First-principles data

According to r2SCAN, a Ga atom (bonded to 4 O; to 5 O without the defect; 3.40 Å from the defect) at an O vacancy (charge +2; the missing O was bonded to 1 In and 2 Ga; nearest metals In at 1.9 Å, Ga at 2.0 Å, Ga at 2.6 Å, Ga at 2.7 Å and In at 3.3 Å) in amorphous indium-gallium oxide (1:5 In:Ga) (remark: not checked against measurements; a learned potential made the glass; includes a lasting rearrangement of the glass; without the cell's charged background, about 0.2 eV higher per unit of positive charge; with the core hole its sign may differ) has an initial-state Ga 1s binding energy relative to the average for gallium in the defect-free film of 0.20 eV and an initial-state Ga 1s core-level binding energy shift relative to the same atom in the defect-free structure of 0.04 eV.